When orthorhombic Ce2 Cl2 H1 N1 (Ibam) is calculated with DFT-r2SCAN, the net magnetic moment μ is 0.33 μ_B/atom.
When orthorhombic osmium hexafluoride is calculated with r2SCAN+rVV10, the net magnetic moment μ is 0.00 μ_B/atom.